Simulation summary

1. InAl<sub>2</sub>As<sub>3</sub> in Pmn2<sub>1</sub>, no. 31, (100) slab, 4.1 Å film: r²SCAN+D3(BJ)-ATM electron affinity 3.61 eV
2. MgCdZnSe<sub>3</sub> in Imm2, no. 44, (010) slab, 4.2 Å film: HISS electron affinity 3.28 eV
3. ordered W<sub>0.4</sub>Mo<sub>0.6</sub>S<sub>1.8</sub>Se<sub>0.2</sub> in Cm, no. 8, freestanding sheet, 1 layer: rVV10 (remark: doubtful) electron affinity 4.20 eV
4. AgTl<sub>3</sub>Te<sub>2</sub> in P2<sub>1</sub>/c, no. 14, (100) slab, 9.9 Å film: r2SCAN meta-GGA electron affinity 3.59 eV
5. BaScAgS<sub>2</sub>Se in Cmcm, no. 63, (110) slab, 11.5 Å film: vdW-DF-C09 electron affinity 2.93 eV
6. scandium(III) selenide (Sc<sub>2</sub>Se<sub>3</sub>), Sc-site Y (Y<sub>Sc</sub>) in a sheet, 1 in 14: HISS electron affinity 4.60 eV
7. GaAl<sub>3</sub>BAs<sub>5</sub> in R3m, no. 160, (11-20) slab, 7.8 Å film: DFT-LDA electron affinity 4.48 eV
8. Na<sub>2</sub>SrO<sub>2</sub> in P-3m1, no. 164, (11-20) slab, 11.2 Å film: DFT-LDA electron affinity 1.52 eV
9. rubidium hydrosulfide (RbHS) in Cmcm, no. 63, (100) slab, 9.8 Å film: BLYP electron affinity 1.27 eV
10. ordered Hg<sub>0.25</sub>Zn<sub>0.75</sub>S<sub>0.25</sub>Se<sub>0.75</sub> in Cm, no. 8, (010) slab, 4.0 Å film: EV93 electron affinity 3.21 eV
11. CaY<sub>2</sub>As<sub>2</sub> in P4/mbm, no. 127, (101) slab, 10.5 Å film: HISS electron affinity 3.02 eV
12. HfS2 in R-3m, sheet, 2 layers: HSE12 electron affinity 4.90 eV
13. zinc blende aluminum arsenide in F-43m, no. 216, (110) slab, 4.0 Å film: r2SCAN meta-GGA electron affinity 3.62 eV; vs experiment: AlAs (F-43m): electron affinity 3.5 eV (300 K)
14. ordered In<sub>0.5</sub>Ga<sub>0.5</sub>P<sub>0.5</sub>Sb<sub>0.5</sub> in Cm, no. 8, (010) slab, 4.2 Å film: DFT (PBEsol) electron affinity 3.71 eV
15. NaYTl<sub>2</sub>Cl<sub>6</sub> in R-3, no. 148, (11-20) slab, 11.3 Å film: HISS electron affinity 2.80 eV
16. Hf<sub>2</sub>N<sub>2</sub>O in P2<sub>1</sub>/m, no. 11, (010) slab, 3.4 Å film: DFT (PBEsol) electron affinity 2.84 eV
17. CsInBr3 in R-3, (10-10) surface, 4.7 Å film: HSE06 hybrid DFT electron affinity 3.12 eV
18. BaFeTeO<sub>6</sub> in P312, no. 149, (11-20) slab, 10.2 Å film: r2SCAN meta-GGA electron affinity 5.67 eV
19. BiAsSe3 in R3m, sheet, 2 layers: optB88-vdW (remark: doubtful) electron affinity 5.35 eV
20. SbAt<sub>3</sub> in R-3, no. 148, freestanding sheet, 1 layer: rVV10 electron affinity 4.25 eV
21. Rb<sub>2</sub>TiCl<sub>4</sub>Br<sub>2</sub> in I4/mmm, no. 139, (100) slab, 14.3 Å film: r2SCAN meta-GGA electron affinity 4.92 eV
22. Hf4TiSSe9 in Cm, sheet, 1 layer: r²SCAN+D3(BJ) electron affinity 5.37 eV
23. ZnGePAs in Cc, no. 9, (010) slab, 15.7 Å film: r²SCAN+D3(BJ) electron affinity 4.57 eV
24. In2GaPSb2 in P3m1, (11-20) surface, 8.7 Å film: HSE06 hybrid DFT electron affinity 3.69 eV